DFT results

Within GGA-PBEsol, a (110)-oriented film of YZr2Ga (~8 Å thick, indexed on the ordered crystal's axes) is found to have a vacuum work function of 3.22 eV. Within optB88-vdW, the (001) surface of SrAgCrTe3 (P21/m) (9.4 Å film) is found to have a vacuum work function of 5.13 eV. A (10-10) slab of rhombohedral ordered In0.5Ga0.5O (R-3m, No. 166) (4.3 Å thick film) was studied in DFT-LDA (remark: doubtful), where its vacuum work function equals 5.03 eV. An atomically thin sheet of trigonal TeAsCl (P3m1, No. 156) (3-layer slab) was studied in HSE06+D3(BJ) (remark: doubtful), where its vacuum work function equals 3.34 eV. Within r2SCAN meta-GGA, a (10-10) slab of hexagonal FeCoSi (P-62m, No. 189) (15.2 Å thick film) is found to have a vacuum work function of 4.49 eV. A (001) slab of monoclinic Hf2RuAu6 (C2/m, No. 12) (12.4 Å thick film) was studied in r²SCAN+SOC, where its vacuum work function equals 4.65 eV. A (101)-oriented film of V8Pt (~11 Å thick ({310} of the parent cubic lattice), outermost V replaced by Nb) was studied in r2SCAN meta-GGA, where its vacuum work function equals 3.62 eV. Within HSE12s+SOC, a (11-20) slab of hexagonal LuPtP (P-6m2, No. 187) (6.1 Å thick film) is found to have a vacuum work function of 4.26 eV. Within GGA-PBEsol, a (111) film of IrRh3 (about 11 Å thick) is found to have a vacuum work function of 5.39 eV. A (100) slab of tetragonal Hf2WSi2 (P4/mbm, No. 127) (9.9 Å thick film) was studied in r²SCAN+SOC, where its vacuum work function equals 4.11 eV. A (110) slab of tetragonal PtAuAgZn (P4mm, No. 99) (8.1 Å thick film) was studied in r2SCAN meta-GGA, where its vacuum work function equals 4.73 eV. The (10-10) surface of Ti3Co2Al3 (P-62m) (11.6 Å film) was studied in r2SCAN meta-GGA, where its vacuum work function equals 4.04 eV. The (100) surface of BaMn2Bi2 (I4/mmm) (9.1 Å film) was studied in r2SCAN meta-GGA (remark: not the ground state), where its vacuum work function equals 3.62 eV. A (010) slab of orthorhombic TiMo (Pmmn, No. 59) (8.9 Å thick film) was studied in BLYP, where its vacuum work function equals 3.55 eV. V_Te^{0} (site 7 of 9) in a sheet of Hf4ZrSTe9 (30-atom supercell) was studied in r2SCAN meta-GGA (remark: doubtful), where its vacuum work function equals 4.64 eV. Within r²SCAN+SOC, the (010) surface of Y2PtSi (Amm2) (9.9 Å film) is found to have a vacuum work function of 3.68 eV.